DFT results

Crystal & Symmetry & Case & Theory & Volume [A^3/atom] \\
\hline
trigonal InGaNSb & No. 156 & +3% biaxial strain in the (0001) plane & PBEsol & 22.3 \\